Computed values

Formula  Space group  Method  Remark  Magnetization M [μ_B/atom]
Ni3Cu2Pb  P4/nmm, No. 129  DFT-r2SCAN  the magnetic order is undecided  0.31
tetragonal gadolinium molybdate  -  DFT-r2SCAN  the magnetic order is undecided  0.00
Ga13As5O32  P-1, No. 2  r2SCAN+rVV10  -  0.00
TlSrCl3  Pnma, No. 62  r2SCAN+rVV10  -  0.00
CaGd2O4  Fd-3m  DFT-r2SCAN  -  0.00
SmMgSn  I4/mmm, No. 139  DFT-r2SCAN  4f moments left out  0.00
Ca6Cu5AgBiP5  P-62m, No. 189  DFT-r2SCAN  -  0.00
Na2Ca2(SO4)3  I2_13, No. 199  DFT-PBEsol  -  0.00